Computed values

Formula & Symmetry & System & Theory & Remark & Surface energy per unit area [J m⁻²] \\
\hline
(11$\bar{2}$0) CaHgBr$_2$ surface & #166 & 18.7 Å thick & HSE06 hybrid DFT & doubtful: it includes the strain energy of another functional's geometry & 0.27 \\